DFT results

Formula	Space group	Method	DOS near E$_{F}$ (about ±0.4 eV) [states/eV per atom]	Spin polarization near the Fermi level [%]	Largest local magnetic moment (spin contribution) [μB]
YMn6SnGe5	P-6m2	PBEsol	0.572	6.91	2.045